We ran r²SCAN with spin–orbit coupling on TiAgAu4 (Pmmm) and found that its MAE per unit volume is 0.16 MJ/m³ and its anisotropy energy E_ani is 0.11 meV per magnetic atom.

We ran r²SCAN with HSE06 band edges on Mg on Ga's site in Ag2GaBO4 (I-4) (in equilibrium with the phases into which the crystal would decompose) (remark: further charges may be stable) and found that its formation energy ΔEf with the Fermi level at the center of the bandgap is 0.62 eV.

When AgI2Cl4 (Imm2) is calculated with DFT (r2SCAN), the site-averaged Ag spin moment (incl. induced contributions) is 0.12 μ_B.

When LaAuSb2 (P4/nmm) is calculated with DFT (PBE), the longitudinal elastic wave velocity is 3.34 km/s, the transverse sound velocity is 1.73 km/s and the Debye temperature (ΘD) is 192 K.